Computed values

r2SCAN predicts that an O atom (bonded to 1 In and 2 Ga; to 1 In and 3 Ga without the defect; 1.81 Å from the defect) at interstitial H (charge -1; as a hydroxyl; nearest metals In at 2.4 Å, Ga at 2.5 Å, In at 2.5 Å, In at 2.7 Å and Ga at 3.0 Å) in amorphous oxide of In and Ga in the atomic ratio 1:1 (remark: such values missed their lab check; a learned potential made the glass; metals trap two of the electrons, and in HSE06 such forms are almost never as stable as charge +1; includes a lasting rearrangement of the glass) has a NQCC C_Q for ¹⁷O of -5.72 MHz and an EFG tensor asymmetry of 0.29.
binary-encounter-Bethe (BEB) theory on Hartree-Fock orbitals with an ωB97M-V threshold gives gaseous GeH2 (name: germylene) (remark: not checked against measurements) a total electron impact ionisation cross-section at 70 eV of 4.87 Å², a total electron impact ionisation cross-section at 100 eV of 4.38 Å², a total electron impact ionisation cross-section at 200 eV of 3.10 Å², a total electron impact ionisation cross-section at 500 eV of 1.67 Å² and a total electron impact ionisation cross-section at 1000 eV of 0.977 Å².
r2SCAN ΔSCF on r2SCAN+rVV10 geometries gives an N atom (bonded to 2 C and Si) of intact adsorbed SiH2(NMe2)2 on amorphous Al2O3 with 7.2 OH per nm² (coverage 0.90 per nm²) (remark: its lab check passed, but had no case like this; one small patch, and a learned potential made the glass; the surface is metastable, as it has a lower form) a N 1s core ionization energy (relative to the vacuum level of the surface with no adsorbate, calibrated using one experimental peak) of 404.35 eV.
B2GP-PLYP-D3(BJ)//ωB97X-D3(BJ) gives the gas-phase DEA channel GaCl2(OH) + e⁻ → GaCl2⁻ + OH (remark: not checked against measurements) a thermochemical threshold at 0 K of 1.21 eV.
DD-r2SCAN predicts that a Sb-on-Ga substitution (SbGa) in wurtzite gallium mononitride (net spin 0 μB at charge +2 and 1 μB at charge +1) has a charge-state transition level (+2/+1) referenced to the VBM of 2.83 eV and a charge-state transition level (+2/+1) under the CBM of 0.86 eV.
r2SCAN gives Co located at the Σ5 (001) twist grain boundary of fcc Rh (one solute atom per 0.72 nm²) (remark: this method missed its lab check) a solute segregation energy to the lowest-energy site from a substitutional site in bulk Rh (negative if bound) of -0.15 eV.
RPBE//rev-vdW-DF2 gives H loss from cyclo[CH(O)CHCHCHCHCHCHCH]* to the surface, giving cyclo[C(O)CHCHCHCHCHCHCH]* + H*, on Cu(111) (remark: not checked against measurements) a ΔE_r (each adsorbed species calculated separately) of -0.48 eV.
transition-state theory on RPBE predicts that a single iridium adatom on two pseudomorphic layers of Cu on Ir(111) (remark: not checked against measurements; the adatom is metastable, as it's lower once it enters or rearranges the surface; it's partly embedded in the top layer; the added element's arrangement is assumed; the prefactor is assumed, and may be tenfold off; only a scale, as the barrier is under 3 kT) has a rate constant k_ex(250 °C) per path for exchange with a surface atom of 1e+12 s⁻¹ and a rate constant k_ex(400 °C) per path for exchange with a surface atom of 2.2e+12 s⁻¹.
PBEsol predicts that an Y-on-Ta substitution (YTa) in rock-salt tantalum(IV) carbide (Fm-3m, #225) (remark: not checked against measurements) has a change in defect formation energy at -1.5% volumetric strain under hydrostatic deformation of 202 meV, a change in defect formation energy at +1.5% volumetric strain under hydrostatic deformation of -200 meV, a formation energy shift under -2% in-plane biaxial strain on (001) of 458 meV, a formation energy shift under +2% in-plane biaxial strain on (001) of -433 meV, a formation energy relative to the unstrained crystal at -1% strain under [100] uniaxial stress of 98 meV and a formation energy relative to the unstrained crystal at +1% strain under [100] uniaxial stress of -96 meV.
RPBE gives S substituting for Ni at the Σ3 (112)[1-10] symmetric tilt grain boundary in CsCl-type NiAl (one solute atom per 0.80 nm²) (remark: not checked against measurements) a Rice-Wang change in cleavage work per impurity atom (negative when embrittling), impurity at its minimum-energy site on either cleaved surface of -2.76 eV.
rev-vdW-DF2//r2SCAN+rVV10 predicts that the reaction Ca* + F* + HBr(g) → CaBr* + HF(g) at a top Ca atom (originally bonded to 7 F) on CaF2(111) (1.52 nm² cell) (remark: not checked against measurements) has a reaction energy of the ligand's uptake of -0.15 eV.
r2SCAN with HSE06 band edges predicts that interstitial Cu (Cu_i) in beta-gallium sesquioxide (C2/m, #12) (remark: a lower state may be missing) has a zero-phonon line energy E_ZPL for capture of an electron by the defect with charge +2 of 2.90 eV, a Franck-Condon shift d_FC for capture of an electron by a center of charge +2 of 1.07 eV, a mean phonon energy ħω for electron capture at q = +2 of 57 meV, a S (Huang–Rhys, lower bound) for e⁻ capture at q = +2 of 18.7, a classical ΔE_b for nonradiative electron capture at charge +2 of 0.78 eV and an emission FWHM at room temperature for electron capture in charge state +2 of 0.65 eV.
r2SCAN gives an O atom (bonded to 3 In and 1 Ga; 3.85 Å from the defect) at an O vacancy (charge +2; the missing O was bonded to 1 In and 3 Zn; nearest metals Zn at 2.0 Å, Zn at 2.1 Å, In at 2.3 Å, Zn at 2.6 Å and In at 3.2 Å) in amorphous InGaZnO4 (a-InGaZnO4) (remark: such values missed their lab check; a learned potential made the glass) a NQCC C_Q for ¹⁷O of 2.35 MHz and an EFG tensor asymmetry of 0.21.
transition-state theory on ωB97M-V//r2SCAN+rVV10 gives HfCl4 adsorbed on a full inhibitor layer of methanesulfonic acid (bound by MeSO3H + NH2* → CH3SO3* + NH3; 3.4 per nm²) on a-Si3N4 with 4.3 NH2/nm² and 4.3 NH/nm² (1.16 nm² cell) (remark: not checked against measurements; one patch of a glass that a learned potential made; the slab has a lower form; with estimated vibrations) an Arrhenius E_a for molecular desorption at 250 °C of 1.63 eV, a log10(k_des/s⁻¹) for molecular desorption at 150 °C of -1.7, a log10(k_des/s⁻¹) for molecular desorption at 250 °C of 2.0 and a log10(k_des/s⁻¹) for molecular desorption at 350 °C of 4.5.
r2SCAN+rVV10//rev-vdW-DF2 gives Al(N(CH3)2)2I adsorbed on Al-terminated θ-CuAl2(001) (remark: the same calculation in rev-vdW-DF2 missed its lab check on binding energies) an adsorption free energy in the harmonic approximation at 200 °C and 10 Pa of -1.45 eV, an adsorption free energy in the harmonic approximation at 300 °C and 10 Pa of -1.12 eV and an adsorption free energy in the harmonic approximation at 400 °C and 10 Pa of -0.80 eV.
scalar-relativistic LDA predicts that the selenium–bismuth neutral-atom pair in isolation (lowest electronic state found, relative to the separate atoms) (remark: not checked against measurements) has a pair potential V(r) at r = 0.8 Å of 638.7 eV, a pair potential V(r) at r = 0.9 Å of 392.5 eV and a pair potential V(r) at r = 1 Å of 245.1 eV.